Mn1 Pt6 Zr1 (P4/mmm, tetragonal) was studied in r2SCAN, where its magnetization M equals 0.62 μB per atom.
Al1 C2 Th2 (I4/mmm, tetragonal) was studied in r2SCAN, where its magnetization M equals 0.00 μB per atom.
Within r²SCAN+rVV10, Cd1 Mg2 S4 Zn1 (I-42m, tetragonal) is found to have a magnetization M of 0.00 μB per atom.
In2 K2 O6 Pb1 (Cmcm, orthorhombic) was studied in r2SCAN, where its magnetization M equals 0.00 μB per atom.
La1 Li2 O7 Ta2 (I4/mmm, tetragonal) was studied in r2SCAN, where its magnetization M equals 0.00 μB per atom.
Within HSE06, O4 V1 W1 (Pbcn, orthorhombic) is found to have a magnetization M of 0.00 μB per atom.
Within r2SCAN, PmCu (Cmcm) (remark: 4f moments left out) is found to have a magnetization M of 0.00 μB per atom.
distrontium stannate (P42/ncm, tetragonal) was studied in HSE06, where its magnetization M equals 0.00 μB per atom.
Within r²SCAN+U, TlCu(CO3)(OH) (P63/m, hexagonal) (remark: the magnetic order is undecided) is found to have a magnetization M of 0.12 μB per atom.
Within r2SCAN, FeSn (P4/mmm) is found to have a magnetization M of 0.00 μB per atom.
Ag2 Br2 Hg1 Te1 (Cmc21, orthorhombic) was studied in r²SCAN+rVV10, where its magnetization M equals 0.00 μB per atom.
Within r2SCAN, dilithium cyanamide (I4/mmm, tetragonal) is found to have a magnetization M of 0.00 μB per atom.